{"compound": "Zr6ON5", "space_group": "C2/m, #12", "method": "r²SCAN", "free-carrier plasma frequency [eV]": 6.11, "√⟨v_F²⟩ [×10⁵ m/s]": 6.94, "ρλ [×10⁻¹⁶ Ω m²]": 9.73, "smallest principal plasma frequency [eV]": 5.56, "maximum plasma frequency [eV]": 6.46, "resistivity scaling figure of merit ρλ for the best axis [×10⁻¹⁶ Ω m²]": 8.92}
{"compound": "Sr2Ag6GaAl", "space_group": "C2/m, #12", "method": "r²SCAN", "free-carrier plasma frequency [eV]": 3.75, "√⟨v_F²⟩ [×10⁵ m/s]": 6.37, "ρλ [×10⁻¹⁶ Ω m²]": 23.4, "smallest principal plasma frequency [eV]": 3.63, "maximum plasma frequency [eV]": 3.86, "resistivity scaling figure of merit ρλ for the best axis [×10⁻¹⁶ Ω m²]": 21.6}
{"compound": "Rh3In3Ga", "space_group": "R-3m, #166", "method": "r²SCAN", "free-carrier plasma frequency [eV]": 3.83, "√⟨v_F²⟩ [×10⁵ m/s]": 4.20, "ρλ [×10⁻¹⁶ Ω m²]": 16.5, "smallest principal plasma frequency [eV]": 3.79, "maximum plasma frequency [eV]": 3.85, "resistivity scaling figure of merit ρλ for the best axis [×10⁻¹⁶ Ω m²]": 16.5}
{"compound": "AcMg2Au", "space_group": "Cmcm", "method": "r²SCAN", "free-carrier plasma frequency [eV]": 3.77, "√⟨v_F²⟩ [×10⁵ m/s]": 4.91, "ρλ [×10⁻¹⁶ Ω m²]": 18.5, "smallest principal plasma frequency [eV]": 3.29, "maximum plasma frequency [eV]": 4.45, "resistivity scaling figure of merit ρλ for the best axis [×10⁻¹⁶ Ω m²]": 14.1}
{"compound": "SrNi2Sn", "space_group": "P6_3/mmc, #194", "method": "r²SCAN", "free-carrier plasma frequency [eV]": 4.91, "√⟨v_F²⟩ [×10⁵ m/s]": 5.91, "ρλ [×10⁻¹⁶ Ω m²]": 12.6, "smallest principal plasma frequency [eV]": 1.89, "maximum plasma frequency [eV]": 5.87, "resistivity scaling figure of merit ρλ for the best axis [×10⁻¹⁶ Ω m²]": 8.95}
{"compound": "Mn2NiSb6", "space_group": "P-31m, #162", "method": "r²SCAN", "free-carrier plasma frequency [eV]": 2.57, "√⟨v_F²⟩ [×10⁵ m/s]": 3.83, "ρλ [×10⁻¹⁶ Ω m²]": 30.1, "smallest principal plasma frequency [eV]": 2.43, "maximum plasma frequency [eV]": 2.84, "resistivity scaling figure of merit ρλ for the best axis [×10⁻¹⁶ Ω m²]": 24.4}
{"compound": "Pd8Al2Ge", "space_group": "C2/m, #12", "method": "r²SCAN", "free-carrier plasma frequency [eV]": 4.59, "√⟨v_F²⟩ [×10⁵ m/s]": 5.47, "ρλ [×10⁻¹⁶ Ω m²]": 13.5, "smallest principal plasma frequency [eV]": 4.32, "maximum plasma frequency [eV]": 4.86, "resistivity scaling figure of merit ρλ for the best axis [×10⁻¹⁶ Ω m²]": 12.4}
{"compound": "HoRh2Ge2", "space_group": "I4/mmm, #139", "method": "r²SCAN", "free-carrier plasma frequency [eV]": 4.14, "√⟨v_F²⟩ [×10⁵ m/s]": 4.74, "ρλ [×10⁻¹⁶ Ω m²]": 16.2, "smallest principal plasma frequency [eV]": 3.47, "maximum plasma frequency [eV]": 5.24, "resistivity scaling figure of merit ρλ for the best axis [×10⁻¹⁶ Ω m²]": 11.4}